formula & symmetry & case & functional & remark & result \\
\hline
Sc2InN3 & Pmmn & - & hybrid DFT (HSE06) & - & calculated E$_g$ (direct) 2.121 eV \\
PbFe$_2$HfO$_6$ & Amm2, no. 38 & - & BEEF-vdW & not the ground state & maximum site-projected spin moment 3.900 μB \\
Nb2Zn3Ga & R-3m & Sc substituting for Nb, 1 in 8 & hybrid DFT (HSE06) & - & density of states within about 0.4 eV of the Fermi energy 0.371 states/eV per atom \\
CoS$_2$ & Pa$\bar{3}$, no. 205 & neutral cobalt vacancy defect, 24-atom cell, Co-rich growth conditions & DFT-PBEsol & - & E$_{form}$ 1.26 eV \\
Hf$_2$B$_3$ & Cmcm, no. 63 & - & PET-MAD-S 1.6 (machine-learned potential) & - & formation energy -1.00 eV/atom \\
Ru$_4$NiSi$_5$ & C2/m, no. 12 & (1 0 0) surface plane, 17.6 Å slab & TM & - & density of states within about 0.2 eV of the Fermi energy 0.458 states/eV per atom \\
Co$_2$AlSi & Fm$\bar{3}$m, no. 225 & (1 1 0) surface plane, 7.9 Å slab & hybrid DFT (HSE06) & - & calculated energy gap 0.00 eV \\
Ti5Sb & Cmmm & (100) surface, 12.0 Å film & hybrid DFT (HSE06) & - & calculated energy gap 0.00 eV \\
CeP₂Ru₂ & I4/mmm & selenium incorporated on the phosphorus sublattice (SeP), 1 in 10 & r2SCAN+D3(BJ)-ATM & - & ΔE$_{sub}$ 1.50 eV \\
Cu2HgSnTe4 & I-42m & Si substituting for Cu, 1 in 8 & r2SCAN+rVV10+SOC & doubtful: it includes the strain energy of another functional's geometry & ΔE$_{sub}$ 2.49 eV \\
TiGaF$_5$ & C2/c, no. 15 & scandium substituting for titanium, on 1 of 4 sublattice sites & DFT-PBEsol & - & ΔE$_{sub}$ -1.16 eV \\
CoAsO$_4$ & Imma, no. 74 & (1 1 0) surface plane, 8.0 Å slab & DFT-PBEsol & - & conduction band minimum below the vacuum level 5.28 eV \\
Sr2Ag2In & C2/c & (100) surface, 15.4 Å film & hybrid DFT (HSE06) & - & WF 2.40 eV \\
wolframite-type GaTaO$_4$ & - & carbon substituting for oxygen (next to 2 Ga and 1 Ta), on 1 of 16 sublattice sites & r2SCAN+D3(BJ)-ATM & - & ΔE$_{sub}$ 8.11 eV \\
ordered Rb$_{0.2}$Na$_{0.8}$I & C2/m, no. 12 & (1 1 0) surface plane, 8.8 Å slab & hybrid DFT (HSE06) & - & valence band maximum below the vacuum level 6.53 eV \\
MgLa4Co & F-43m & Ni substituting for Co, 1 in 4 & DFT (r2SCAN) & - & a-axis lattice constant 14.21 Å; mean dopant-site bond length (CN = 6) 2.953 Å; per-atom volume change ΔV/V$_0$ 0.669 % \\
Mg$_2$RhBiO$_6$ & R3, no. 146 & neutral bismuth-on-magnesium antisite defect (site 2 of 2), 40-atom cell, μ$_i$ = μ$_i$(pure element) & hybrid DFT (HSE06) & doubtful: it includes the strain energy of another functional's geometry & E$_{form}$ 5.29 eV \\
HfSeTe & - & neutral selenium vacancy defect (site 2 of 3) in a sheet, supercell size: 27 atoms & hybrid DFT (HSE06) & doubtful & conduction band minimum below the vacuum level 4.46 eV \\
Ti4TaV3Si8 & Pmm2 & neutral Ti vacancy (site 3 of 4), 32-atom cell & DFT (r2SCAN) & - & density of states within about 0.4 eV of the Fermi energy 0.595 states/eV per atom \\
Na$_5$AuBr$_3$Cl & Cm, no. 8 & - & SCAN & doubtful: it includes the strain energy of another functional's geometry & excess enthalpy over a mechanical mixture of C2/m Na$_5$AuCl$_4$ and C2/m Na$_5$AuBr$_4$ 2.835 meV per atom \\
PbVAsO$_6$ & P312, no. 149 & (11$\bar{2}$0) surface plane, 7.5 Å slab & hybrid DFT (HSE06) & - & mean NN distance 1.776 Å; film thickness measured between the outermost atomic centers 7.284 Å; smallest interatomic separation 1.636 Å \\
BaYAgTe$_3$ & Cmcm, no. 63 & - & DFT (LDA) & - & calculated width of the largest electronic gap close to E$_F$ 0.682 eV; calculated energy gap between occupied and unoccupied states 0.682 eV \\
AuCu$_4$MgZn$_3$ & Fmm2, no. 42 & - & WC & doubtful: it includes the strain energy of another functional's geometry & excess enthalpy over a mechanical mixture of I4/mmm AuCu$_4$Zn$_4$ and I4/mmm AuCu$_4$Mg$_4$ -11.33 meV per atom \\
La$_2$Pd$_2$PAsO$_2$ & P4mm, no. 99 & tin substituting for arsenic, on 1 of 4 sublattice sites & rev-vdW-DF2 & - & density of states within about 0.4 eV of the Fermi energy 0.361 states/eV per atom \\
Sc$_2$RuGeSi & C2/m, no. 12 & (0 1 0) surface plane, 4.0 Å slab & hybrid DFT (HSE06) & - & calculated energy gap 0.00 eV \\
Pt8PdCu2 & C2/m & - & r2SCAN+rVV10 & - & density of states within about 0.4 eV of the Fermi energy 1.088 states/eV per atom \\
MgZrNi2 & P4/mmm & - & PET-OMat-S (machine-learned potential) & - & average volume per atom 15.3 Å^3/atom \\
Ir$_2$PdSi$_2$ & P4/mbm, no. 127 & (1 0 0) surface plane, 10.5 Å slab & DFT (r2SCAN) & - & density of states within about 0.2 eV of the Fermi energy 0.433 states/eV per atom \\
La$_5$GaSe$_4$ & I4/m, no. 87 & (1 0 0) surface plane, 14.4 Å slab & MACE-MPA-0 (machine-learned potential) & - & E$_{surf}$ 0.78 J/m2 \\
ordered Y$_2$Sn$_{0.5}$Si$_{0.5}$S & I$\bar{4}$m2, no. 119 & - & PET-OMAD-S (machine-learned potential) & - & bulk modulus 75 GPa \\
Pd$_6$Au$_5$Al & Immm, no. 71 & - & DFT-PBEsol & - & formation energy -0.28 eV/atom \\
MnFe$_4$Co & P3m1, no. 156 & neutral manganese-on-cobalt antisite defect, supercell size: 54 atoms & MS-PBEl & - & density of states within about 0.4 eV of the Fermi energy 1.258 states/eV per atom \\